Simulation summary

rhombohedral MgAu3Zn3 (R-3) was studied in r²SCAN, where its stiffness coefficient c15 equals -0.1 GPa.